Calculated properties

Compound	Space group	System	Functional	Remark	Result
single sulfur atom on a pristine suspended single-layer 1H-WS2 membrane	-	where it lands	HSE06-D3(BJ) on r²SCAN+rVV10 geometries	-	computed Γ-point band gap (81-atom sheet supercell) 2.28 eV
interstitial H near the interface of amorphous Al2O3 on amorphous InGaZnO4	-	0.8 Å into the amorphous InGaZnO4 from interface 1, bonded to 1 O at charge +1, bonded to 1 Ga + 1 Zn at charge -1	HISS	one site in one model; one charge is only metastable; the same calculation in HSE06 missed its lab check	(+1/-1) charge transition level above the a-InGaZnO4 VBM 4.58 eV
H-containing amorphous SiOCN (11 at.% H, simulated as Si40O40N18C10H14)	-	reaction Si-N + HCl → Si-Cl + H-N of one molecule with one Si-N bond, mean over 3 typical bonds	r²SCAN+rVV10	this method missed its lab check on reaction energies; the glass is a bond-switching model; many such bonds gave no path; at some sites the attacked bond doesn't fully break	reaction energy relative to the gas-phase molecule and the pristine glass (negative = exothermic) 0.93 eV
nickel silicide (NiSi)	#62	diffusion of interstitial sodium, axes b < a < c	r2SCAN	-	Bader charge on Na in the most stable configuration 0.74 e; Na magnetic moment in the lowest-energy configuration 0.0 μ_B; relaxation volume Ω_rel of the lowest-energy state 23.9 Å3; shortest Na-Si distance in the lowest-energy state 2.49 Å; shortest Na-Ni distance in the lowest-energy state 2.53 Å
Ru	P63/mmc	free-standing 0.94 nm diameter [10-10] nanowire, 24 atoms per repeat, 300 K, current along the wire	RPBE on rescaled r²SCAN geometries	not checked against measurements; functionals differ widely on its moments	ballistic Landauer conductance at μ − E_F = -0.2 eV 7.44 G₀; ballistic Landauer conductance at μ − E_F = -0.1 eV 6.68 G₀; ballistic Landauer conductance at μ − E_F = +0.1 eV 6.68 G₀; ballistic Landauer conductance at μ − E_F = +0.2 eV 6.07 G₀
Sc-doped rutile TiO2 with 4 Sc replacing Ti and 2 O vacancies per 8 formula units	-	lowest arrangement found, stress-free, space group P1, the ideal rutile cell's axes a ≤ b, single domain at 0 K and fixed strain	PBEsol	the same calculation in r2SCAN+rVV10 missed its lab check; the rutile cell is probably only metastable; undoped rutile TiO2 comes out much too soft	average static permittivity ⟨ε_s⟩ 24.4; total (electronic + ionic) dielectric constant along a 27.2; zero-frequency dielectric constant for E ∥ b 23.9; static permittivity parallel to the c axis 22.0
LuRu3B2	P6/mmm	-	LAK	not checked against measurements; the lattice has imaginary phonons at 295 K in one or more functionals	S_F, summed over both spins 27.3 Å⁻²; average carrier speed at the Fermi level 4.54 ×10⁵ m/s; g(E_F), electronic density of states per atom at the Fermi level 0.597 states/(eV atom)
an extra Ru atom in amorphous silicon oxycarbide with 9% C and no H	-	Fermi level at mid-gap	HSE06 on r²SCAN geometries	not checked against measurements; the glass is a bond-switching model	thermodynamically stable charge state 0.00 e
aqueous-phase reaction [Cd(H2O)7]²⁺ + C2H8N2 → [Cd(C2H8N2)(H2O)4]²⁺ + 3 H2O	-	ligand, in any protonation state: ethylenediamine	ωB97M-V/SMD//B3LYP-D4 with 12 explicit outer waters plus a DLPNO-CCSD(T) correction found without them	the same calculation in ωB97M-V/SMD missed its lab check; the method's mean absolute error on like measurements is 2.3 log units; a structure keeps a stray imaginary mode	base-10 logarithm of the binding constant K at 25 °C 9.9
4H-CSi	-	tungsten in an interstitial position (W_i), 4H polytype, charge +3, spin 1/2, about Cs symmetry, nucleus: C with 4 Si at 1.83 to 1.90 Å, 3.94 Å from the atom with the most spin, mean of 2 alike	DD-PBE0 on HSE06 geometries	-	¹³C isotropic hyperfine parameter a_iso 14.6 MHz; dipolar ¹³C hyperfine coupling constant T (A∥ = a_iso + 2T) 1.81 MHz; N↑ − N↓ in the atom's Voronoi cell 0.016 electrons
monoclinic HfO2	#14	phosphorus substitutional on hafnium (PHf), net spin 0 μB at charge +1 and 1 μB at charge 0, in a metastable form at charge +1	HSE06 + one-dimensional multiphonon theory	one charge is never the lowest (negative U); the carrier changes its orbital on the way; one vibration describes it poorly; from an extrapolated curve; other routes probably dominate; such values missed their lab check badly, and real capture can be far faster	electron trapping cross-section at 300 K, direct multiphonon mechanism, trap charge +1 before capture 3.1e-16 cm²; electron trapping cross-section at 150 K, direct multiphonon mechanism, trap charge +1 before capture 5.7e-17 cm²; electron trapping cross-section at 450 K, direct multiphonon mechanism, trap charge +1 before capture 1e-15 cm²; direct multiphonon electron capture coefficient at 300 K for the defect in charge state +1 2.9e-09 cm³/s; apparent activation energy for thermally activated electron capture, from σ_n(T) near 300 K, capture at charge +1 0.08 eV
amorphous SiO2 film surface with an areal OH density of 4.1/nm²	-	H2O adsorbed on a full inhibitor layer of 2,2,6,6-tetramethyl-3,5-heptanedione (enol) (bound by Hthd + OH* → C11H19O2* + H2O; 1.4 per nm²), 1.45 nm² cell, gas at 10 Pa	transition-state theory on optB88-vdW//r²SCAN+rVV10	r2SCAN+rVV10 missed its lab check on layers' densities and losses; one patch of a glass that a learned potential made; the reference surface relaxed to a lower form; the slab has a lower form	log₁₀ of the equilibrium fractional surface coverage of the undissociated molecule at 250 °C, reactions excluded -7.2